{"compound": "InSe", "system": "free-standing 2D crystal, strained -0.75% along both in-plane axes", "method": "DFT-LDA", "effective mass of electrons [m_0]": 0.17}
{"compound": "ZrSn4S8Se2", "space_group": "P3m1", "method": "WC", "effective mass of electrons [m_0]": 0.54}
{"compound": "AlN", "system": "free-standing 2D crystal", "method": "DFT (PBE)", "lowest Γ-point phonon frequency excluding acoustic modes (imaginary reported as negative) [cm⁻¹]": 412.6}
{"compound": "cubic CaZrO3", "space_group": "Pm-3m", "system": "at 4.5 GPa", "method": "rigid-ion Morse (force field)", "remark": "without LO-TO splitting", "highest Γ-point phonon frequency [cm⁻¹]": 975}
{"compound": "Na5AgF6", "space_group": "#10", "method": "PET-MAD-S 1.6 (machine-learned potential)", "lowest Γ-point phonon frequency excluding acoustic modes (imaginary reported as negative) [cm⁻¹]": 73.55}
{"compound": "AgAlGe", "space_group": "F-43m", "method": "DFT (PBEsol)", "lowest Γ-point phonon frequency excluding acoustic modes (imaginary reported as negative) [cm⁻¹]": 114.8}
{"compound": "ordered In0.25Ga0.75P0.25As0.75", "space_group": "#25", "method": "B3LYP", "theoretical smallest valence-to-conduction band gap at the same k-point [eV]": 1.235}
{"compound": "BiSbO4", "space_group": "#14", "method": "B3LYP", "theoretical smallest valence-to-conduction band gap at the same k-point [eV]": 3.148}
{"compound": "D022 VAl3", "method": "DFT (PBE)", "elastic stiffness c33 [GPa]": 261.1, "elastic stiffness c44 [GPa]": 100.7, "Voigt-Reuss-Hill Poisson ratio ν_VRH": 0.177, "longitudinal wave velocity of the polycrystalline aggregate [km s⁻¹]": 8.263, "aggregate shear-wave velocity VS [km s⁻¹]": 5.174, "θD^el [K]": 691.8}
{"compound": "ScInN2", "space_group": "P4/mmm", "method": "PET-MAD-S 1.6 (machine-learned potential)", "remark": "without LO-TO splitting", "highest Γ-point phonon frequency [cm⁻¹]": 518}
{"compound": "2H-CuAlO2", "space_group": "#194", "method": "DFT-LDA", "theoretical energy gap [eV]": 2.00}
{"compound": "ZnSnO2", "space_group": "#99", "method": "MS2", "remark": "doubtful", "reciprocal of the direction-averaged inverse hole effective mass [m_0]": 1.659}
{"compound": "ordered Ge0.25Si0.75", "space_group": "#31", "system": "+1.5% equibiaxial strain in (010)", "method": "Tersoff (force field)", "cell volume per atom [Å³/atom]": 21.1}
{"compound": "Ca2Co2In", "space_group": "#5", "method": "DFT (PBE)", "heat of formation [eV/atom]": -0.03}
{"compound": "cuprite (Cu2O)", "system": "under an applied pressure of 9 GPa", "method": "MS2", "theoretical smallest valence-to-conduction band gap at the same k-point [eV]": 0.855, "lab value": "Cu2O (cuprite, Pn-3m) at ambient pressure: band gap = 2.2 eV"}
{"compound": "ordered CdSe0.75S0.25", "space_group": "#215", "system": "ε_biax = +1% in the (001) plane, all other strains zero", "method": "HSE06@PBE", "theoretical smallest valence-to-conduction band gap at the same k-point [eV]": 1.322}